We ran PET-MAD-S 1.6 (machine-learned potential) on B₂C₃Th₃ (P2/m, No. 10) (-1% [001] uniaxial strain) and found that its volume per atom is 15.5 Å³ per atom.
We ran GGA-PBEsol on HfZr2TaMo2 (Imm2) (+1.5% biaxial strain in the (001) plane) and found that its unit-cell parameter a is 5.306 angstrom, its cell parameter along the b axis is 5.818 angstrom, its c is 7.474 angstrom, its D_calc is 10.56 g/cm^3, its average nearest-neighbor distance is 2.807 angstrom and its smallest first-neighbour distance of zirconium is 2.708 angstrom.
When BaO (P4/nmm, No. 129) is calculated with GGA-PBE (remark: doubtful), the total energy with respect to the NaCl-type structure is 109.7 meV per atom.
We ran GGA-PBE on Bi₃Li₂NaS₆ (C2/m, No. 12) (biaxially strained by -1.5% in the (010) plane) and found that its unit-cell parameter a is 6.860 angstrom, its cell parameter along the b axis is 12.15 angstrom, its c is 6.803 angstrom, its D_calc is 5.327 g/cm^3, its average nearest-neighbor distance is 2.753 angstrom and its smallest first-neighbour distance of sulfur is 2.728 angstrom.
When a sheet of CdO is calculated with r²SCAN (remark: doubtful), the ionization energy is 4.24 eV.
We ran MACE-MPA-0 (machine-learned potential) on Ag₄CaCdLa₂ (P4/mmm, No. 123) and found that its compression modulus is 48 GPa.
We ran GGA-PBEsol on La₃NbO₇ (Cmcm, No. 63) (biaxially strained by -3.6% in the (001) plane) and found that its strain energy is 32.49 meV per atom and its mean in-plane stress σ_∥ (positive = tensile) is -10.19 GPa.
We ran GGA-PBEsol on an isolated sheet of HfTe₂ and found that its DOS near E_F (about ±0.2 eV) is 0.303 states/eV per atom.